Computed values

crystal; system; theory; remark; ΔE_TS relative to the clean surface (gas-phase reference for both) [eV]
reaction Rh(EtCp)(cod)* → Rh(cod)* + (EtCp)* on Rh(211) precovered with 7.9 O per nm²; 1.78 nm² cell, cod: 1,5-cyclooctadiene; optB88-vdW//rev-vdW-DF2; "the same calculation in rev-vdW-DF2 missed its lab check on clean surfaces' barriers; it binds differently on the clean surface"; 1.85
CH3CH(CH3)OH* → CH3CH(CH2)OH* + H* on ethylbenzene-precovered Ru(0001) (1.3 molecules/nm²); 1.59 nm² cell, PhEt: ethylbenzene; r2SCAN+rVV10//rev-vdW-DF2; "the same calculation in rev-vdW-DF2 missed its lab check on clean surfaces' barriers; the clean surface's cell may differ in width"; 0.29